DFT results

TASK gives interstitial hydrogen near the interface between amorphous HfO2 and the underlying amorphous In2O3 (0.9 Å into the amorphous In2O3 from interface 1, bonded to 1 O at charge +1, bonded to 1 In at charge -1) (remark: one site in one model; one charge is only metastable; its depth differs with its charge; the same calculation in HSE06 missed its lab check) a transition level above valence band of amorphous In2O3 (+1/-1) of 2.87 eV.